We ran r2SCAN+rVV10 on Zr(NEtMe)4 adsorbed on a free monolayer of MoS2, with one top S in 16 missing (molecular adsorbate, areal density 0.72 nm⁻²) (remark: the gap nearly closes, so it's sensitive to the cell and method) and found that its shortest nonbonded distance from adsorbate Zr to surface S is 4.08 Å and its largest change in Zr-N bond length on adsorption is 0.019 Å.